Computed values

At the r2SCAN molecular dynamics level, the recoil ejection of SiHCl2 from the surface of (110)-oriented Si slab with one Si-H bond per top atom, to which 4.8 HCl per nm² is then added (kick along the outward normal to the group SiHCl2 as a whole, which has 1 Si-Si bond to the surface and whose Si lies 1.91 Å below the highest atom, 1.25 nm² cell at 0 K, one trajectory after a recoil of 4.862 eV) (remark: may be off, as the trajectory didn't conserve energy well) shows a SiHCl2 kinetic energy perpendicular to the surface at 18.39 fs of 4.30 eV, a SiHCl2 kinetic energy perpendicular to the surface at 35.99 fs of 3.42 eV, a SiHCl2 kinetic energy perpendicular to the surface at 55.79 fs of 2.49 eV, a SiHCl2 kinetic energy perpendicular to the surface at 82.19 fs of 1.51 eV, a SiHCl2 kinetic energy perpendicular to the surface at 117.39 fs of 0.61 eV and a SiHCl2 kinetic energy perpendicular to the surface at 299.99 fs of 0.00 eV.
According to PBEsol on rescaled r2SCAN geometries, a free-standing 2.08 nm thick (0001) film of Pt2Al3 [P-3m1] (20 atomic layers, both faces Al-terminated and cut 0.97 Å above the next Pt layer) (remark: not checked against measurements) has a per-atom excess energy E_exc vs. bulk (0 K) of 0.154 eV/atom and a (E − E_bulk)/A at 0 K (A the nominal surface area) of 1.61 J/m^2.